formula & symmetry & theory & remark & formation energy per atom [eV per atom] \\
\hline
Cd2Ir & Fm-3m, no. 225 & WC & - & 0.3 \\
SnIn2CdO6 & R3, no. 146 & r2SCAN & - & -1.7 \\
VMoC2 & P63/mmc, no. 194 & HSE06 & doubtful: it includes the strain energy of another functional's geometry & -0.2 \\
Co2Ce2Si3Ge3 & C2, no. 5 & PBEsol & - & -0.7 \\
Ga3ZnLa & I4mm, no. 107 & rVV10 & - & -0.5 \\
Ga4SrBaO8 & F-43m, no. 216 & SevenNet-l3i5 (machine-learned potential) & - & -1.9 \\
Ag2Mg & C2/c, no. 15 & HSE06 & doubtful: it includes the strain energy of another functional's geometry & -0.2 \\
LiAg2Sb & P63/mmc, no. 194 & HSE06 & - & -0.2 \\